Simulation summary

* NbCr₂Se₆ (space group C2/m, #12): HISS calculated energy band gap 0.00 eV